Calculated properties

tetragonal strontium lanthanum nickel oxide SrLaNiO₄ (No. 107) by DFT (r2SCAN) → maximum local magnetic moment 1.05 Bohr magnetons, magnetisation μ0M 0.00 T, magnitude of the spin polarisation P at the Fermi energy 0.00 %, energetic preference for ferromagnetism over the lowest-lying alternative ordering -5 meV per magnetic atom